monoclinic Li8TeSe3O16 [P2], Va_Li⁰ (site 5 of 5), 28 atoms per supercell by mTASK => net spin magnetization integrated over the cell 1 Bohr magnetons
tetragonal ordered Mg0.5Zn0.5S [P-4m2], Sb_S, substituted fraction x = 1/16 by r²SCAN+D3(BJ) => net spin magnetization integrated over the cell 1 Bohr magnetons, maximum local spin moment 0.302 Bohr magnetons
rhombohedral ordered Ba0.5Sr0.5Cl2 [R-3m], O_Cl (10-fold site), substituted fraction x = 1/16 by PBEsol+SOC => net spin magnetization integrated over the cell 1 Bohr magnetons, maximum local spin moment 0.715 Bohr magnetons, largest orbital moment magnitude on any atom 0.006 Bohr magnetons
alpha-V2O5 [Pmmn], Ni substituting for V, 1 in 8 by N12 => net spin magnetization integrated over the cell 0.999 Bohr magnetons, maximum local spin moment 0.859 Bohr magnetons
orthorhombic ordered Sn0.25Ge0.75O2 [Pmmm], Al_Ge (site 3 of 3), substituted fraction x = 1/9 by r²SCAN+D3(BJ)-ATM (remark: doubtful) => net spin magnetization integrated over the cell 0.287 Bohr magnetons, maximum local spin moment 0.043 Bohr magnetons
trigonal ordered Ga0.75Al0.25Te0.25Se0.75 [P3m1], Va_Al⁰ (next to 1 Ga and 3 Te), 64 atoms per supercell by DFT-LDA (remark: doubtful: the moment doesn't fit the electron count, so bands are partly filled on this k-mesh) => net spin magnetization integrated over the cell 0.644 Bohr magnetons, maximum local spin moment 0.097 Bohr magnetons
monoclinic K2IrBr6 [C2/m], Br_Ir⁰, 36 atoms per supercell by GGA-PBEsol (remark: doubtful) => net spin magnetization integrated over the cell 0.213 Bohr magnetons
rock-salt PbTe [Fm-3m], Sn_Te, substituted fraction x = 1/16 by HSE06 hybrid DFT => net spin magnetization integrated over the cell 2 Bohr magnetons, maximum local spin moment 0.437 Bohr magnetons
trigonal Ba2H3I [P-3m1], F_i⁰, 24 atoms per supercell by r2SCAN meta-GGA => net spin magnetization integrated over the cell 1 Bohr magnetons, maximum local spin moment 0.320 Bohr magnetons
tetragonal WO3 [P4/ncc], Ir substituting for W, 1 in 8 by r²SCAN+rVV10 (remark: doubtful: the moment doesn't fit the electron count, so bands are partly filled on this k-mesh) => net spin magnetization integrated over the cell 2.778 Bohr magnetons, maximum local spin moment 0.945 Bohr magnetons
calcite CaCO3 [R-3c], B substituting for C, 1 in 8 by GGA-PBEsol => net spin magnetization integrated over the cell 0.999 Bohr magnetons, maximum local spin moment 0.186 Bohr magnetons
monoclinic PdSnS4 [C2/m], Br_S (next to 1 Pd and 2 Sn), substituted fraction x = 1/36 by r²SCAN+D3(BJ) => net spin magnetization integrated over the cell 1 Bohr magnetons, maximum local spin moment 0.383 Bohr magnetons
monoclinic Ba2CN2Br2 [C2/m], Br_i⁰, 28 atoms per supercell by DFT-LDA => net spin magnetization integrated over the cell 0.993 Bohr magnetons, maximum local spin moment 0.101 Bohr magnetons
trigonal Ga3AlNP3 [P3m1], Ga_i⁰, 32 atoms per supercell by DFT-LDA (remark: doubtful) => net spin magnetization integrated over the cell 0.000 Bohr magnetons, maximum local spin moment 0.000 Bohr magnetons
monoclinic MgCdZnSe3 [Cm], Va_Zn⁰, 36 atoms per supercell by r²SCAN-L => net spin magnetization integrated over the cell 1.953 Bohr magnetons, maximum local spin moment 0.218 Bohr magnetons
chalcopyrite CdSiAs2, Zr_Cd, substituted fraction x = 1/8 by vdW-DF2 (remark: doubtful: the moment doesn't fit the electron count, so bands are partly filled on this k-mesh) => net spin magnetization integrated over the cell 1.774 Bohr magnetons, maximum local spin moment 0.744 Bohr magnetons
monoclinic CsSrN9 [C2/c], C_N (site 2 of 5), substituted fraction x = 1/36 by GGA-PBEsol => net spin magnetization integrated over the cell 1 Bohr magnetons, maximum local spin moment 0.251 Bohr magnetons
trigonal ordered In0.875Al0.125As0.375Sb0.625 [P3m1], Sn_Al, substituted fraction x = 1/4 by HSE06 hybrid DFT (remark: doubtful) => net spin magnetization integrated over the cell 0.000 Bohr magnetons, maximum local spin moment 0.000 Bohr magnetons
baryte-type CsMnO4, Fe_Mn, substituted fraction x = 1/4 by r²SCAN+rVV10 => net spin magnetization integrated over the cell 1 Bohr magnetons, maximum local spin moment 0.681 Bohr magnetons
chalcopyrite CuBS2, Se_Cu, substituted fraction x = 1/8 by SOGGA11 (remark: doubtful) => net spin magnetization integrated over the cell 0.001 Bohr magnetons, maximum local spin moment 0.000 Bohr magnetons
monoclinic MgZnSnO4 [Cm], Va_Sn⁰ (6-fold site), 28 atoms per supercell by optB88-vdW (remark: doubtful: the moment doesn't fit the electron count, so bands are partly filled on this k-mesh) => net spin magnetization integrated over the cell 2.814 Bohr magnetons, maximum local spin moment 0.561 Bohr magnetons
rhombohedral LiAgPb2Cl6 [R3], Ag_Pb⁰ (site 1 of 2), 40 atoms per supercell by HSE06 hybrid DFT => net spin magnetization integrated over the cell 1 Bohr magnetons, maximum local spin moment 0.132 Bohr magnetons
TiO2-II, Cu_Ti, doped with 12.5% copper by GGA-PBEsol => net spin magnetization integrated over the cell 1 Bohr magnetons, maximum local spin moment 0.423 Bohr magnetons
chalcopyrite CuBSe2 [I-42d], Ga_Cu, substituted fraction x = 1/8 by r²SCAN+rVV10 => net spin magnetization integrated over the cell 0.074 Bohr magnetons, maximum local spin moment 0.019 Bohr magnetons